hexagonal gallium(III) nitride [P6_3/mmc]; revPBE0 (remark: doubtful: it includes the strain energy of another functional's geometry); energy relative to wurtzite: 647.5 meV per atom